Relaxed structures from a DFT study of these cases:
- tetrakis(dimethylamido)hafnium adsorbed on a full inhibitor layer of 1,3-diisopropylimidazol-2-ylidene (bound by IiPr → IiPr*; 1.3 per nm²) on bare Cu(111)
- the reaction Hf(NMe2)4 → C8H23HfN4* + H* (by C-H scission; Hf(NMe2)4 = tetrakis(dimethylamido)hafnium) at a full inhibitor layer of 1,3-diisopropylimidazol-2-ylidene (bound by IiPr → IiPr*; 1.3 per nm²) on bare Cu(111)
- the reaction Hf(NMe2)4 → Hf(NMe2)3* + NMe2* (Hf(NMe2)4 = tetrakis(dimethylamido)hafnium) at a full inhibitor layer of 1,3-diisopropylimidazol-2-ylidene (bound by IiPr → IiPr*; 1.3 per nm²) on bare Cu(111)
- tetrakis(dimethylamido)hafnium adsorbed on a full inhibitor layer of 1,3-diisopropylimidazol-2-ylidene (bound by IiPr → IiPr*; 1.3 per nm²), less one molecule per cell, on bare Cu(111)
- the reaction Hf(NMe2)4 → C8H23HfN4* + H* (by C-H scission; Hf(NMe2)4 = tetrakis(dimethylamido)hafnium) at a full inhibitor layer of 1,3-diisopropylimidazol-2-ylidene (bound by IiPr → IiPr*; 1.3 per nm²), less one molecule per cell, on bare Cu(111)

They can include metastable forms and reference structures, such as a clean host or a free molecule. Learned potentials proposed many of the starting structures, and made any amorphous part.

A slab (C26Cu108H56HfN8), relaxed in r2SCAN+rVV10 with the first 54 atoms held:
199
Lattice="13.0813 0 0 -6.5407 11.3288 0 0 0 27.5" pbc="T T F"
Cu 2.907 0 6
Cu 7.267 0 6
Cu 11.628 0 6
Cu 0.727 1.259 6
Cu 5.087 1.259 6
Cu 9.448 1.259 6
Cu -1.454 2.518 6
Cu 2.907 2.518 6
Cu 7.267 2.518 6
Cu 0.727 3.776 6
Cu 5.087 3.776 6
Cu 9.448 3.776 6
Cu -1.454 5.035 6
Cu 2.907 5.035 6
Cu 7.267 5.035 6
Cu -3.634 6.294 6
Cu 0.727 6.294 6
Cu 5.087 6.294 6
Cu -1.454 7.553 6
Cu 2.907 7.553 6
Cu 7.267 7.553 6
Cu -3.634 8.811 6
Cu 0.727 8.811 6
Cu 5.087 8.811 6
Cu -5.814 10.07 6
Cu -1.453 10.07 6
Cu 2.907 10.07 6
Cu 1.454 0 8.055
Cu 5.814 0 8.055
Cu 10.174 0 8.055
Cu -0.727 1.259 8.055
Cu 3.634 1.259 8.055
Cu 7.994 1.259 8.055
Cu 1.454 2.518 8.055
Cu 5.814 2.518 8.055
Cu 10.174 2.518 8.055
Cu -0.727 3.776 8.055
Cu 3.634 3.776 8.055
Cu 7.994 3.776 8.055
Cu -2.907 5.035 8.055
Cu 1.454 5.035 8.055
Cu 5.814 5.035 8.055
Cu -0.727 6.294 8.055
Cu 3.634 6.294 8.055
Cu 7.994 6.294 8.055
Cu -2.907 7.553 8.055
Cu 1.454 7.553 8.055
Cu 5.814 7.553 8.055
Cu -5.087 8.811 8.055
Cu -0.727 8.811 8.055
Cu 3.634 8.811 8.055
Cu -2.907 10.07 8.055
Cu 1.454 10.07 8.055
Cu 5.814 10.07 8.055
Cu 8.735 0.009 10.143
Cu 2.177 1.24 10.091
Cu 6.534 1.247 10.089
Cu 10.863 1.242 10.134
Cu -0.003 2.503 10.077
Cu 4.348 2.496 10.088
Cu 2.179 3.758 10.09
Cu 6.538 3.757 10.082
Cu 10.89 3.763 10.084
Cu -0.006 5.021 10.085
Cu 4.358 5.02 10.089
Cu 8.714 5.023 10.087
Cu -2.199 6.29 10.088
Cu 2.172 6.281 10.092
Cu 6.539 6.304 10.144
Cu -0.011 7.538 10.089
Cu 4.347 7.536 10.092
Cu -2.196 8.794 10.092
Cu 2.17 8.804 10.093
Cu 6.536 8.765 10.133
Cu -4.362 10.051 10.086
Cu -0.008 10.054 10.086
Cu 4.357 10.051 10.094
Cu -2.184 11.312 10.092
Cu 6.526 11.318 10.08
Cu 8.728 2.474 10.151
Cu 8.672 7.54 10.161
Cu 0.724 1.243 12.115
Cu 5.072 1.236 12.133
Cu -1.443 2.508 12.075
Cu 2.895 2.492 12.143
Cu 7.255 2.486 12.133
Cu 5.068 3.743 12.102
Cu 0.73 3.761 12.12
Cu 9.441 3.767 12.116
Cu -1.455 5.033 12.096
Cu 2.889 5.01 12.124
Cu 7.264 4.995 12.083
Cu 0.714 6.277 12.123
Cu 5.047 6.271 12.12
Cu 9.435 6.276 12.137
Cu -1.464 7.538 12.129
Cu 2.883 7.531 12.139
Cu -3.644 8.79 12.143
Cu 0.712 8.788 12.121
Cu 5.058 8.777 12.126
Cu -1.468 10.047 12.134
Cu 2.904 10.048 12.127
Cu 7.267 10.047 12.059
Cu -3.636 11.31 12.13
Cu 0.713 11.315 12.087
Cu 5.077 11.303 12.111
Cu 9.48 1.275 12.643
Cu 7.226 7.49 12.626
H 7.227 9.887 13.981
H -1.306 2.65 14.096
H 7.033 4.884 14.104
H 1.146 11.055 14.058
H 10.261 4.585 14.555
C 7.074 7.438 14.633
C 9.58 1.342 14.654
H 4.636 5.312 14.704
H 12.127 0.106 14.812
H -1.124 4.975 14.834
H 5.078 3.618 14.931
H 0.8 6.689 14.915
H 4.923 9.812 14.945
H 1.702 5.173 14.964
H -1.487 7.158 15.033
H 6.148 1.323 15.132
C -1.553 2.914 15.139
H -1.947 8.852 15.065
C 7.073 9.917 15.072
H 1.671 0.389 15.203
C -1.961 4.371 15.198
C 6.731 4.978 15.16
H -1.022 11.012 15.223
C 1.115 11.101 15.159
C 5.258 4.634 15.294
H 2.522 6.701 15.301
H 0.603 9.033 15.272
C 5.692 10.484 15.337
H 2.341 9.332 15.366
H -3.912 10.257 15.431
N 8.752 0.674 15.519
N 10.419 2.023 15.503
H 0.536 3.14 15.485
H 7.632 3.077 15.505
C 1.581 6.149 15.462
N 6.957 6.383 15.5
H -3.136 7.609 15.485
N 7.116 8.516 15.474
C 6.314 0.341 15.581
C -2.076 7.892 15.592
C 1.363 9.699 15.685
C -4.87 10.725 15.66
C -0.315 2.679 15.992
C 7.604 4.054 15.989
H -0.099 1.621 16.121
H 8.623 4.427 16.062
H -2.186 4.668 16.229
H 4.947 4.689 16.341
H 5.513 10.648 16.405
H 6.235 0.422 16.67
H -4.961 10.842 16.745
C 9.065 0.931 16.833
C 10.113 1.784 16.822
C 6.923 6.8 16.811
C 7.022 8.147 16.794
H 1.297 9.656 16.776
N 1.255 6.018 16.863
H -0.409 3.152 16.973
H 7.206 3.916 16.998
N -1.661 7.964 16.976
H 2.376 4.247 17.191
H -2.209 9.986 17.284
H 3.249 5.757 17.512
H 10.666 2.233 17.628
C 2.264 5.27 17.583
H 6.837 6.11 17.632
H 7.028 8.864 17.595
H 8.524 0.489 17.652
H -3.461 8.803 17.696
C -2.375 8.985 17.71
Hf -0.329 6.755 17.904
H -3.334 6.132 18.257
H 2.369 8.084 18.511
H 9.722 4.391 18.584
H 2.018 5.199 18.648
H -2.053 9.013 18.755
N -1.482 5.342 18.85
C -2.928 5.354 18.908
H -1.294 3.301 19.404
C 1.858 8.326 19.446
N 0.521 7.772 19.459
H 1.848 9.424 19.547
H 0.16 4.28 19.627
C -0.932 4.303 19.689
H 9.785 5.537 19.931
H 2.468 7.937 20.276
H -1.199 4.445 20.749
H -1.148 7.588 20.718
C -0.163 8.063 20.699
H -0.306 9.146 20.849
H 0.4 7.691 21.57

A slab (C26Cu108H56HfN8), relaxed in r2SCAN+rVV10 with the first 54 atoms held:
199
Lattice="13.0813 0 0 -6.5407 11.3288 0 0 0 27.5" pbc="T T F"
Cu 2.907 0 6
Cu 7.267 0 6
Cu 11.628 0 6
Cu 0.727 1.259 6
Cu 5.087 1.259 6
Cu 9.448 1.259 6
Cu -1.454 2.518 6
Cu 2.907 2.518 6
Cu 7.267 2.518 6
Cu 0.727 3.776 6
Cu 5.087 3.776 6
Cu 9.448 3.776 6
Cu -1.454 5.035 6
Cu 2.907 5.035 6
Cu 7.267 5.035 6
Cu -3.634 6.294 6
Cu 0.727 6.294 6
Cu 5.087 6.294 6
Cu -1.454 7.553 6
Cu 2.907 7.553 6
Cu 7.267 7.553 6
Cu -3.634 8.811 6
Cu 0.727 8.811 6
Cu 5.087 8.811 6
Cu -5.814 10.07 6
Cu -1.453 10.07 6
Cu 2.907 10.07 6
Cu 1.454 0 8.055
Cu 5.814 0 8.055
Cu 10.174 0 8.055
Cu -0.727 1.259 8.055
Cu 3.634 1.259 8.055
Cu 7.994 1.259 8.055
Cu 1.454 2.518 8.055
Cu 5.814 2.518 8.055
Cu 10.174 2.518 8.055
Cu -0.727 3.776 8.055
Cu 3.634 3.776 8.055
Cu 7.994 3.776 8.055
Cu -2.907 5.035 8.055
Cu 1.454 5.035 8.055
Cu 5.814 5.035 8.055
Cu -0.727 6.294 8.055
Cu 3.634 6.294 8.055
Cu 7.994 6.294 8.055
Cu -2.907 7.553 8.055
Cu 1.454 7.553 8.055
Cu 5.814 7.553 8.055
Cu -5.087 8.811 8.055
Cu -0.727 8.811 8.055
Cu 3.634 8.811 8.055
Cu -2.907 10.07 8.055
Cu 1.454 10.07 8.055
Cu 5.814 10.07 8.055
Cu 8.736 0.012 10.145
Cu 2.178 1.242 10.091
Cu 6.535 1.249 10.089
Cu 10.863 1.246 10.137
Cu -0.003 2.504 10.078
Cu 4.348 2.498 10.088
Cu 2.179 3.76 10.09
Cu 6.538 3.76 10.083
Cu 10.891 3.765 10.085
Cu -0.005 5.022 10.086
Cu 4.359 5.022 10.09
Cu 8.715 5.025 10.088
Cu -2.199 6.292 10.088
Cu 2.173 6.282 10.093
Cu 6.54 6.306 10.147
Cu -0.011 7.539 10.089
Cu 4.348 7.538 10.091
Cu -2.194 8.796 10.092
Cu 2.171 8.806 10.093
Cu 6.538 8.766 10.135
Cu -4.361 10.053 10.086
Cu -0.007 10.056 10.086
Cu 4.358 10.054 10.093
Cu -2.183 11.314 10.091
Cu 6.527 11.319 10.081
Cu 8.729 2.475 10.152
Cu 8.672 7.541 10.162
Cu 0.726 1.247 12.115
Cu 5.072 1.239 12.133
Cu -1.439 2.511 12.078
Cu 2.896 2.495 12.145
Cu 7.255 2.488 12.132
Cu 5.068 3.744 12.103
Cu 0.731 3.764 12.121
Cu 9.443 3.771 12.115
Cu -1.454 5.037 12.096
Cu 2.889 5.012 12.126
Cu 7.265 4.996 12.085
Cu 0.713 6.28 12.124
Cu 5.046 6.273 12.12
Cu 9.436 6.28 12.139
Cu -1.462 7.542 12.131
Cu 2.884 7.535 12.139
Cu -3.64 8.795 12.141
Cu 0.713 8.79 12.121
Cu 5.058 8.779 12.123
Cu -1.467 10.05 12.133
Cu 2.905 10.049 12.128
Cu 7.27 10.052 12.059
Cu -3.634 11.314 12.131
Cu 0.712 11.315 12.086
Cu 5.079 11.306 12.111
Cu 9.479 1.279 12.642
Cu 7.227 7.496 12.623
H 7.208 9.9 13.974
H -1.296 2.624 14.11
H 7.004 4.905 14.097
H 1.133 11.055 14.053
H 10.285 4.579 14.548
C 7.064 7.452 14.63
C 9.569 1.343 14.655
H 4.618 5.335 14.749
H 12.104 0.113 14.807
H -1.097 4.951 14.832
H 5.064 3.638 14.933
H 0.73 6.674 14.878
H 4.908 9.816 14.933
H 1.635 5.159 14.95
H -1.991 8.807 15.046
H 6.14 1.35 15.096
C -1.551 2.898 15.149
H -1.582 7.099 15.068
C 7.056 9.932 15.066
H 1.644 0.41 15.192
C -1.943 4.36 15.196
C 6.72 4.993 15.158
H 2.455 6.697 15.244
H -1.047 11.047 15.203
C 1.091 11.113 15.153
C 5.251 4.646 15.315
H 0.552 9.053 15.276
C 5.672 10.49 15.33
C 1.517 6.146 15.427
H 2.293 9.329 15.393
H -3.93 10.285 15.418
N 8.736 0.677 15.515
N 10.41 2.018 15.507
H 0.54 3.093 15.508
H 7.625 3.091 15.488
N 6.949 6.399 15.499
H -3.208 7.615 15.532
N 7.107 8.531 15.47
C 6.293 0.372 15.559
C -2.139 7.871 15.61
C 1.316 9.713 15.694
C -4.891 10.747 15.65
C -0.324 2.658 16.017
C 7.612 4.071 15.967
H 8.634 4.442 16.01
H -0.128 1.6 16.175
H -2.167 4.666 16.224
H 4.96 4.679 16.368
H 5.489 10.649 16.398
H 6.208 0.467 16.645
H -4.978 10.865 16.735
C 9.044 0.932 16.831
C 10.097 1.778 16.825
N 1.209 6.044 16.835
C 6.917 6.816 16.81
C 7.016 8.163 16.791
H 1.232 9.68 16.785
H -0.419 3.157 16.986
H 7.243 3.94 16.988
N -1.698 7.983 16.984
H 2.348 4.287 17.183
H -2.199 10.028 17.209
H 3.215 5.811 17.455
H 8.5 0.491 17.647
H 10.649 2.221 17.635
C 2.235 5.318 17.553
H 6.832 6.128 17.632
H 7.024 8.881 17.592
H -3.462 8.892 17.706
C -2.373 9.053 17.686
Hf -0.363 6.772 17.903
H -3.37 6.104 18.256
H 9.723 4.354 18.531
H 2.336 8.099 18.522
H 2.008 5.269 18.625
H -2.023 9.121 18.72
N -1.505 5.34 18.838
C -2.951 5.316 18.886
H -1.257 3.29 19.337
N 0.481 7.793 19.457
C 1.824 8.331 19.458
H 0.157 4.312 19.617
H 1.824 9.427 19.577
C -0.936 4.296 19.657
H 9.752 5.46 19.912
H 2.428 7.922 20.285
H -1.229 4.398 20.715
H -1.201 7.619 20.698
C -0.208 8.075 20.696
H -0.333 9.158 20.861
H 0.34 7.679 21.566

A slab (C26Cu108H56HfN8), relaxed in r2SCAN+rVV10 with the first 54 atoms held:
199
Lattice="13.0813 0 0 -6.5407 11.3288 0 0 0 27.5" pbc="T T F"
Cu 2.907 0 6
Cu 7.267 0 6
Cu 11.628 0 6
Cu 0.727 1.259 6
Cu 5.087 1.259 6
Cu 9.448 1.259 6
Cu -1.454 2.518 6
Cu 2.907 2.518 6
Cu 7.267 2.518 6
Cu 0.727 3.776 6
Cu 5.087 3.776 6
Cu 9.448 3.776 6
Cu -1.454 5.035 6
Cu 2.907 5.035 6
Cu 7.267 5.035 6
Cu -3.634 6.294 6
Cu 0.727 6.294 6
Cu 5.087 6.294 6
Cu -1.454 7.553 6
Cu 2.907 7.553 6
Cu 7.267 7.553 6
Cu -3.634 8.811 6
Cu 0.727 8.811 6
Cu 5.087 8.811 6
Cu -5.814 10.07 6
Cu -1.453 10.07 6
Cu 2.907 10.07 6
Cu 1.454 0 8.055
Cu 5.814 0 8.055
Cu 10.174 0 8.055
Cu -0.727 1.259 8.055
Cu 3.634 1.259 8.055
Cu 7.994 1.259 8.055
Cu 1.454 2.518 8.055
Cu 5.814 2.518 8.055
Cu 10.174 2.518 8.055
Cu -0.727 3.776 8.055
Cu 3.634 3.776 8.055
Cu 7.994 3.776 8.055
Cu -2.907 5.035 8.055
Cu 1.454 5.035 8.055
Cu 5.814 5.035 8.055
Cu -0.727 6.294 8.055
Cu 3.634 6.294 8.055
Cu 7.994 6.294 8.055
Cu -2.907 7.553 8.055
Cu 1.454 7.553 8.055
Cu 5.814 7.553 8.055
Cu -5.087 8.811 8.055
Cu -0.727 8.811 8.055
Cu 3.634 8.811 8.055
Cu -2.907 10.07 8.055
Cu 1.454 10.07 8.055
Cu 5.814 10.07 8.055
Cu 8.73 0.013 10.134
Cu 2.17 1.243 10.085
Cu 10.858 1.238 10.142
Cu 6.531 1.251 10.081
Cu -0.005 2.509 10.082
Cu 4.348 2.496 10.078
Cu 8.726 2.478 10.136
Cu 2.168 3.761 10.095
Cu 6.541 3.761 10.074
Cu 10.903 3.768 10.081
Cu 0.014 5.041 10.093
Cu 4.36 5.025 10.075
Cu 8.721 5.03 10.077
Cu -2.187 6.289 10.098
Cu 2.151 6.278 10.128
Cu 6.548 6.309 10.126
Cu 0.002 7.503 10.138
Cu 4.343 7.545 10.093
Cu 8.678 7.542 10.146
Cu -2.186 8.792 10.085
Cu 2.17 8.805 10.088
Cu 6.544 8.767 10.149
Cu -0.009 10.045 10.08
Cu -4.371 10.056 10.088
Cu 4.363 10.056 10.094
Cu -2.186 11.313 10.088
Cu 6.523 11.315 10.086
Cu 0.725 1.239 12.12
Cu 5.067 1.244 12.134
Cu 2.896 2.489 12.13
Cu 7.245 2.497 12.12
Cu 11.628 2.483 12.071
Cu 0.725 3.748 12.14
Cu 5.076 3.739 12.085
Cu 9.438 3.789 12.08
Cu -1.437 5.05 12.104
Cu 2.934 4.991 12.094
Cu 7.269 5.003 12.065
Cu 5.066 6.29 12.083
Cu 9.446 6.282 12.13
Cu 2.893 7.548 12.121
Cu -1.47 7.564 12.141
Cu -3.633 8.804 12.107
Cu 0.71 8.793 12.105
Cu 5.071 8.792 12.148
Cu -1.466 10.061 12.126
Cu 2.915 10.072 12.108
Cu 7.253 10.063 12.095
Cu -3.634 11.323 12.113
Cu 0.7 11.316 12.063
Cu 5.079 11.31 12.148
Cu 0.792 6.29 12.547
Cu 9.434 1.3 12.595
Cu 7.256 7.512 12.585
H -0.1 4.882 13.1
H 11.083 3.282 13.921
H 6.51 5.001 13.939
H 7.374 0.033 14.025
H -4.907 9.713 14.019
H 2.235 5.619 14.544
C 1.598 6.518 14.478
H 2.264 7.391 14.515
H -0.943 7.496 14.541
C 9.337 1.553 14.591
C 7.372 7.364 14.586
H 1.216 9.094 14.587
H 2.137 3.116 14.832
H 4.286 4.571 14.798
H 4.571 6.316 14.762
H 2.777 9.889 14.761
H -1.842 5.459 14.933
C 11.051 3.348 15.021
H 9.565 4.922 14.976
C 6.341 5.116 15.024
C -4.908 9.684 15.121
C 1.065 11.158 15.084
H 0.721 0.279 15.229
H -0.315 2.064 15.22
H 6.321 3.008 15.201
H 0.034 3.794 15.163
C 4.867 5.38 15.245
H -2.791 9.336 15.234
C 1.767 9.824 15.178
H -3.256 11.038 15.154
H 6.101 10.28 15.255
N 10.091 2.33 15.423
C -2.52 4.736 15.381
N 7.114 6.295 15.404
H -0.929 10.508 15.371
N 8.522 0.89 15.463
H 3.671 2.602 15.532
N 0.612 6.464 15.524
C -0.486 7.397 15.547
N 7.867 8.296 15.452
C -0.653 3.043 15.559
H 7.886 3.712 15.599
C -3.52 10.07 15.586
C -6.004 10.606 15.621
C 6.811 3.848 15.699
H 5.84 0.875 15.781
C 2.604 2.762 15.756
C -0.245 11.214 15.84
H -0.203 8.405 15.863
H 2.179 1.772 15.983
H -1.26 7.046 16.235
H 1.829 9.474 16.212
H 4.632 5.434 16.312
H 3.463 7.794 16.338
H -2.529 4.895 16.465
C 9.777 2.129 16.746
H -0.623 3.083 16.651
C 7.441 6.562 16.713
C 7.921 7.825 16.743
H -3.453 10.151 16.676
H -6.025 10.654 16.714
C 8.786 1.211 16.772
H 6.541 3.817 16.759
N 2.416 3.683 16.851
H -0.135 10.929 16.891
Hf 1.48 5.484 17.097
C 3.619 7.764 17.419
H 10.27 2.662 17.541
H 7.304 5.841 17.499
H 8.254 0.77 17.595
H 4.688 7.552 17.587
H -4.792 8.42 17.56
H 4.264 3.243 17.798
H 3.429 8.776 17.813
C 3.182 3.263 18.007
N 2.768 6.776 18.047
H 2.896 2.251 18.335
N 0.093 5.158 18.549
H -0.274 7.231 18.571
H 0.277 3.095 18.848
H 3.026 3.938 18.857
H -1.706 6.236 18.885
C -0.62 6.312 19.058
H -1.351 3.735 19.152
C -0.273 3.95 19.246
C 3.019 6.725 19.472
H 4.055 6.423 19.697
H 2.866 7.709 19.943
H 2.347 6.017 19.962
H -0.468 6.438 20.141
H -0.062 4.02 20.325

A slab (C26Cu108H56HfN8), relaxed in r2SCAN+rVV10 with the first 54 atoms held:
199
Lattice="13.0813 0 0 -6.5407 11.3288 0 0 0 27.5" pbc="T T F"
Cu 2.907 0 6
Cu 7.267 0 6
Cu 11.628 0 6
Cu 0.727 1.259 6
Cu 5.087 1.259 6
Cu 9.448 1.259 6
Cu -1.454 2.518 6
Cu 2.907 2.518 6
Cu 7.267 2.518 6
Cu 0.727 3.776 6
Cu 5.087 3.776 6
Cu 9.448 3.776 6
Cu -1.454 5.035 6
Cu 2.907 5.035 6
Cu 7.267 5.035 6
Cu -3.634 6.294 6
Cu 0.727 6.294 6
Cu 5.087 6.294 6
Cu -1.454 7.553 6
Cu 2.907 7.553 6
Cu 7.267 7.553 6
Cu -3.634 8.811 6
Cu 0.727 8.811 6
Cu 5.087 8.811 6
Cu -5.814 10.07 6
Cu -1.453 10.07 6
Cu 2.907 10.07 6
Cu 1.454 0 8.055
Cu 5.814 0 8.055
Cu 10.174 0 8.055
Cu -0.727 1.259 8.055
Cu 3.634 1.259 8.055
Cu 7.994 1.259 8.055
Cu 1.454 2.518 8.055
Cu 5.814 2.518 8.055
Cu 10.174 2.518 8.055
Cu -0.727 3.776 8.055
Cu 3.634 3.776 8.055
Cu 7.994 3.776 8.055
Cu -2.907 5.035 8.055
Cu 1.454 5.035 8.055
Cu 5.814 5.035 8.055
Cu -0.727 6.294 8.055
Cu 3.634 6.294 8.055
Cu 7.994 6.294 8.055
Cu -2.907 7.553 8.055
Cu 1.454 7.553 8.055
Cu 5.814 7.553 8.055
Cu -5.087 8.811 8.055
Cu -0.727 8.811 8.055
Cu 3.634 8.811 8.055
Cu -2.907 10.07 8.055
Cu 1.454 10.07 8.055
Cu 5.814 10.07 8.055
Cu 8.729 0.014 10.136
Cu 2.171 1.243 10.086
Cu 10.858 1.238 10.143
Cu 6.531 1.252 10.082
Cu -0.005 2.509 10.081
Cu 4.348 2.497 10.079
Cu 8.726 2.478 10.138
Cu 2.168 3.761 10.095
Cu 6.542 3.762 10.075
Cu 10.903 3.768 10.081
Cu 0.014 5.042 10.094
Cu 4.361 5.026 10.076
Cu 8.722 5.029 10.079
Cu -2.187 6.288 10.099
Cu 2.151 6.279 10.129
Cu 6.549 6.309 10.128
Cu 0.001 7.504 10.137
Cu 4.344 7.545 10.094
Cu 8.678 7.541 10.147
Cu -2.186 8.793 10.085
Cu 2.17 8.806 10.088
Cu -0.009 10.047 10.08
Cu -4.371 10.056 10.089
Cu 4.364 10.056 10.095
Cu -2.186 11.314 10.088
Cu 6.523 11.315 10.086
Cu 6.545 8.767 10.151
Cu 0.725 1.237 12.119
Cu 5.067 1.244 12.134
Cu 2.896 2.488 12.13
Cu 7.245 2.497 12.122
Cu 11.626 2.482 12.071
Cu 0.725 3.748 12.138
Cu 5.076 3.739 12.086
Cu 9.439 3.789 12.083
Cu -1.438 5.049 12.107
Cu 2.936 4.989 12.093
Cu 7.27 5.003 12.067
Cu 5.066 6.29 12.085
Cu 9.446 6.281 12.134
Cu 2.893 7.548 12.122
Cu -1.471 7.562 12.141
Cu -3.633 8.803 12.108
Cu 0.708 8.795 12.102
Cu 5.07 8.792 12.149
Cu -1.467 10.061 12.125
Cu 2.915 10.073 12.108
Cu 7.253 10.061 12.1
Cu -3.634 11.322 12.115
Cu 0.7 11.317 12.067
Cu 5.08 11.31 12.149
Cu 0.791 6.289 12.533
Cu 9.433 1.298 12.601
Cu 7.256 7.51 12.59
H -0.098 4.884 13.099
H 11.057 3.3 13.925
H 6.542 4.973 13.946
H 7.351 0.051 14.045
H -4.935 9.719 14.034
H 2.259 5.631 14.524
C 1.618 6.528 14.453
H -0.961 7.429 14.504
H 2.286 7.4 14.489
H 1.214 9.104 14.55
C 9.342 1.545 14.6
C 7.381 7.353 14.593
H 2.774 9.897 14.735
H 2.18 3.151 14.805
H 4.312 4.55 14.796
H 4.597 6.295 14.752
C 11.067 3.33 15.027
C 6.366 5.097 15.029
H -1.802 5.435 14.973
H -0.301 2.033 15.087
H 0.058 3.759 15.147
H 9.602 4.924 15.105
C -4.912 9.677 15.135
C 1.063 11.157 15.096
H 6.344 2.99 15.219
C 4.891 5.362 15.241
H -2.789 9.348 15.194
C 1.766 9.821 15.156
H -3.271 11.046 15.151
H 0.711 0.265 15.303
H 6.097 10.259 15.314
N 10.105 2.315 15.431
C -2.464 4.714 15.446
N 7.139 6.277 15.407
H -0.936 10.527 15.401
N 8.53 0.88 15.475
H 3.686 2.603 15.543
C -0.625 2.986 15.506
N 0.635 6.481 15.506
C -0.483 7.39 15.505
N 7.88 8.283 15.458
H 7.905 3.695 15.63
C -3.517 10.069 15.575
C 2.615 2.778 15.738
C 6.829 3.833 15.717
C -6.004 10.583 15.672
H -0.22 8.418 15.762
H 5.87 0.874 15.87
H 2.167 1.794 15.94
C -0.23 11.204 15.881
H -1.236 7.056 16.224
H 1.833 9.447 16.181
H 4.65 5.422 16.307
H 3.497 7.805 16.316
H -2.404 4.852 16.531
H -0.565 2.946 16.596
C 7.481 6.538 16.713
C 7.953 7.804 16.745
H -3.426 10.135 16.664
C 8.804 1.194 16.783
C 9.799 2.11 16.755
N 2.41 3.69 16.836
H 6.546 3.808 16.773
H -6.007 10.605 16.766
H -0.102 10.878 16.918
Hf 1.503 5.507 17.08
C 3.662 7.772 17.396
H 10.298 2.637 17.549
H 7.361 5.811 17.496
H 8.274 0.753 17.608
H 4.732 7.559 17.556
H -4.753 8.396 17.561
H 4.224 3.21 17.829
H 3.475 8.783 17.792
C 3.137 3.249 18.009
N 2.814 6.783 18.026
H 2.823 2.241 18.324
N 0.104 5.205 18.524
H -0.207 7.286 18.533
H 0.224 3.138 18.823
H -1.669 6.332 18.836
H 2.97 3.92 18.86
C -0.583 6.38 19.02
H -1.389 3.826 19.103
C -0.307 4.009 19.213
C 3.063 6.734 19.451
H 4.1 6.432 19.678
H 2.391 6.025 19.941
H 2.908 7.717 19.922
H -0.438 6.507 20.104
H -0.11 4.071 20.296
